DFT results

| Formula | Case | Theory | Remark | Energy relative to the same capacitor with a film that started polar [meV per formula unit] |
|---|---|---|---|---|
| a shorted capacitor of tetragonal (P42/nmc) ZrO2 (100) between O-ended IrO2(100) electrodes | 8 cation planes thick, clamped to the polar phase's lattice, pseudocubic indices, fourfold axis in the plane along the polar phase's long axis, rutile IrO2 strained to fit the film, single domain | spin-polarized r2SCAN+rVV10 on geometries relaxed without spin | not checked against measurements; an electrode reconstructed in the reference capacitor; an interface reacted in the reference capacitor; the film didn't stay polar in the reference capacitor | -1 |